Simulation summary

LDA+U run on CsErS₂ (R3̄m, rhombohedral) finished: net spin moment = 0.75 μB/atom
DFT (PBEsol) run on Nb₅Cr₄Fe (P4/mmm, tetragonal), (101) facet, slab thickness = 12.0 Å finished: net spin moment = 0.29 μB/atom